InGa2AlO6 (Cm) by GGA-PBE => m$_{h}$* (harmonic average over directions) 3.464 m₀
CaF$_{2}$ (calcium difluoride) (Fm$\bar{3}$m, no. 225) by AM05 => m$_{h}$* (harmonic average over directions) 1.944 m₀
LiBGeO$_{4}$ (I$\bar{4}$, no. 82) by r2SCAN meta-GGA (remark: doubtful) => m$_{h}$* (harmonic average over directions) 4.090 m₀
ordered Ge$_{0.5}$Si$_{2.5}$N$_{4}$ (Pm, no. 6), -2.25% biaxial strain in the (100) plane by DFT-LDA (remark: doubtful) => m$_{h}$* (harmonic average over directions) 1.226 m₀, E$_{strain}$ 16.65 meV atom⁻¹